Formula  Space group  Case  Method  Calculated band gap [eV]
HfNbC$_{2}$  Pmmn  -  PBEsol+DMFT  0.00
LaAgAs  P63/mmc  -  DFT (PBEsol)  0.00
K$_{2}$CaIBr$_{3}$  Cm  +3% axial strain in the [010] direction  DFT (PBEsol)  3.61
BaSr$_{3}$O$_{4}$  Pm-3m  under 8 GPa  N12-SX  3.77